{"compound": "InGaZnO4 in a low-density amorphous state at 5.24 g/cm³", "system": "O atom (bonded to 2 Ga and 1 Zn; 2.94 Å from the defect) at an O vacancy holding one H (charge -1; as H on metal; the missing O was bonded to 2 Ga and 1 Zn; nearest metals Ga at 1.8 Å, Zn at 2.0 Å, Ga at 2.8 Å, Zn at 3.1 Å and Zn at 3.6 Å)", "method": "r2SCAN", "remark": "such values missed their lab check; a learned potential made the glass; it may ionize in a larger cell; metals trap two of the electrons, and in HSE06 such forms are almost never as stable as charge +1", "¹⁷O C_Q [MHz]": -5.01, "EFG asymmetry parameter η": 0.77}
{"compound": "low-cristobalite SiO2(101) with 4.9 single silanol groups per square nanometre", "system": "reaction O-SiH(NMe2)2* → O-SiH2(NMe2)* + MeN=CH2 (β-hydride elimination; following O-H* + SiH(NMe2)3 → O-SiH(NMe2)2* + HNMe2; the grafted Si is bonded to one O of the surface), 1.63 nm² cell", "method": "ωB97M-V//r2SCAN+rVV10", "remark": "not checked against measurements; a lower path may exist", "activation energy [eV]": 3.26, "reverse activation barrier measured from the adsorbed final state [eV]": 1.63}
{"compound": "atomic O adsorbed on hydroxylated MgO(111), with 13.1 bridging OH per nm²", "system": "coverage 1.09 per nm²", "method": "r2SCAN+rVV10", "remark": "at best metastable, as a reacted form is lower in r2SCAN+rVV10", "min d(O–O) (adsorbate–substrate) [Å]": 1.50, "minimum H-bond length, surface O-H···O (H···acceptor distance) [Å]": 1.90}
{"compound": "TiCu4", "space_group": "Pnma", "system": "r2SCAN structure, axes b < a < c", "method": "HSE06", "ballistic conductance per unit area across the (111) plane [×10¹⁵ S/m²]": 0.461}